DFT results

Q: What does PBEsol give for randomly distributed substitutional S on Ir sites in Ir (iridium) [Fm-3m] (5.8 per 100 lattice sites) (remark: not fully relaxed)?
A: The density of states at the Fermi level is 0.90 states/(eV atom).

Task: estimate the PBEsol on rescaled r2SCAN geometries result for an unsupported nanowire of diameter 0.76 nm with its axis along [100], made of HfN (hafnium mononitride) [Fm-3m] (18 atoms per repeat, as Hf9N9).
Answer: density of states at the Fermi level 0.540 states/(eV atom)

Q: What does LDA on PBEsol geometries give for randomly distributed substitutional P on Al sites in NiAl (nickel monoaluminide) [Pm-3m] (6.1 per 100 lattice sites, or 12% of the Al sites)?
A: The density of states at the Fermi level is 0.35 states/(eV atom).

Task: estimate the PBEsol result for randomly distributed substitutional V on W sites in W (wolfram) [Im-3m] (25.0 per 100 lattice sites).
Answer: density of states at the Fermi level 0.41 states/(eV atom)

Q: What does RPBE on rescaled r2SCAN geometries give for an unsupported nanowire of diameter 0.6 nm with its axis along [100], made of ScAl [Pm-3m] (5 atoms per repeat, as Al3Sc2) (remark: functionals differ widely on its moments)?
A: The density of states at the Fermi level is 1.15 states/(eV atom).

Task: estimate the RPBE on rescaled PBEsol geometries result for a free-standing 0.79 nm thick (0001) film of Co [P63/mmc] (4 atomic layers, with 9.6 O atoms/nm² adsorbed in an ordered layer on the top face).
Answer: density of states at the Fermi level (per atom of the conductor) 0.855 states/(eV atom)

Q: What does r2SCAN give for an isolated 1.7 nm thick (100) slab of AuAl2 (purple gold) [Fm-3m] (11 atomic layers, both faces Al-terminated)?
A: The density of states at the Fermi level is 0.389 states/(eV atom).

Task: estimate the LDA on PBEsol geometries result for randomly distributed substitutional Cu on Ru sites in Ru (ruthenium metal) [P6_3/mmc] (3.1 per 100 lattice sites).
Answer: density of states at the Fermi level 0.85 states/(eV atom)

Q: What does r2SCAN on PBEsol geometries give for randomly distributed substitutional Ar on Si sites in TiSi2 (titanium disilicide) [Fddd] (6.2 per 100 lattice sites, or 9% of the Si sites) (remark: many defects may have changed form on relaxing)?
A: The density of states at the Fermi level is 0.40 states/(eV atom).

Task: estimate the LDA on PBEsol geometries result for amorphous Ir36Ta24N40 (melt-quenched) (remark: some light atoms bonded to each other; its elements have begun to separate, so it may depend on the cell's size; not fully relaxed; a learned potential made the glass).
Answer: density of states at the Fermi level 0.45 states/(eV atom)

Q: What does r2SCAN on PBEsol geometries give for Ru72Si18N10 with an amorphous structure (melt-quenched) (remark: a learned potential made the glass)?
A: The density of states at the Fermi level is 0.77 states/(eV atom).

Task: estimate the PBEsol + non-self-consistent spin-orbit coupling on rescaled r2SCAN geometries result for an isolated 1.88 nm thick (110) slab of PtAl2 (platinum dialuminide) [Fm-3m] (9 atomic layers).
Answer: density of states at the Fermi level 0.442 states/(eV atom)